DFT results

We ran DFT (r2SCAN) on triclinic Sn6H16O4P2 (space group P-1, no. 2) and found that its average electron effective mass is 0.57 m₀. We ran PBEsol+SOC on elpasolite Cs2NaScCl6 (remark: doubtful) and found that its average electron effective mass is 2.53 m₀. We ran DFT (r2SCAN) on InGaSSe (space group Pmn21) (+2% biaxial strain in the (001) plane) and found that its average electron effective mass is 0.42 m₀. When rhombohedral MgCN2 (space group R-3m, no. 166) is calculated with TM, the average electron effective mass is 0.96 m₀. When triclinic C7H5Br2NO2 (space group P-1, no. 2) (under 1 GPa) is calculated with HSE06+D3(BJ) (remark: doubtful), the average electron effective mass is 4.60 m₀. When orthorhombic Rb2PbTe2 (space group Ibam, no. 72) is calculated with DFT (PBEsol), the average electron effective mass is 0.88 m₀. We ran rev-vdW-DF2 on tetragonal ordered Mo0.5W0.5O3 (space group P4mm, no. 99) (under uniaxial strain of -2.4% in the [110] direction) (remark: doubtful: the gap is so narrow that the bands may be inverted) and found that its average electron effective mass is 0.36 m₀. When triclinic C10H8N2S (space group P-1, no. 2) (under 1.5 GPa) is calculated with r2SCAN+D3(BJ), the average electron effective mass is 2.39 m₀. We ran TASK on PbTaNO2 (space group P4mm) (remark: doubtful) and found that its average electron effective mass is 0.58 m₀. We ran DFT (r2SCAN) on BaAl2HfO6 (space group I-42m) and found that its average electron effective mass is 1.61 m₀. We ran DFT-LDA on monoclinic C10H10Cl6IN2P (space group C2/m, no. 12) and found that its average electron effective mass is 1.11 m₀. We ran r2SCAN+D3(BJ) on C4H3F2N (space group Pbca) and found that its average electron effective mass is 0.66 m₀. We ran DFT (r2SCAN) on lithium niobate-type MgTiO3 (+2.25% strain along [1-100], no Poisson relaxation) (remark: doubtful) and found that its average electron effective mass is 2.07 m₀. When tetragonal HfSnO4 (space group P-4m2, no. 115) is calculated with MS2, the average electron effective mass is 0.29 m₀. When C8H8Cl4 (space group P21/c) is calculated with r2SCAN+D3(BJ), the average electron effective mass is 2.38 m₀. We ran DFT (PBEsol) on monoclinic ordered Sn0.5Si2.5N4 (space group Pm, no. 6) (strained +2.25% in shear between [010] and [001]) and found that its average electron effective mass is 0.51 m₀.